Simulation summary

Crystal & Case & Theory & Remark & Reaction energy of ligand uptake [eV] \\
\hline
amorphous Al2O3 surface with an F coverage of 7.2 nm⁻² & reaction AlI* + F* + HI(g) → AlI2* + HF(g) at a top Al atom (originally bonded to 2 O and 2 F), 1.11 nm² surface cell & ωB97M-V//r²SCAN+rVV10 & not checked against measurements; a state may be metastable; one patch of a glass that a learned potential made; the surface is metastable, as it has a lower form & 0.47 \\
α-AlF3(11-20) & reaction Al(CH3)2* + F* + CH4(g) → Al(CH3)3* + HF(g) at a top Al atom (originally bonded to 5 F), 1.39 nm² surface cell & r²SCAN+rVV10 & not checked against measurements; a state may be metastable; includes a rearrangement of the surface & 2.67 \\
chlorinated m-HfO2(-111) with 9.2 Cl/nm² & reaction Hf(Me2amd)* + Cl* + H(Me2amd)(g) → Hf(Me2amd)2* + HCl(g) (Me2amd = N,N'-dimethylacetamidinate) at a top Hf atom (originally bonded to 4 O and 3 Cl), 1.31 nm² surface cell & HSE06-D3(BJ)//r²SCAN+rVV10 & not checked against measurements; includes the strain of a crowded layer; may include a rearrangement of the surface & 0.31 \\
beta-ZrF4 (100) & reaction ZrBr2* + F* + HBr(g) → ZrBr3* + HF(g) at a top Zr atom (originally bonded to 6 F), 1.54 nm² surface cell & r²SCAN+rVV10 & not checked against measurements; a state may be metastable & 0.64 \\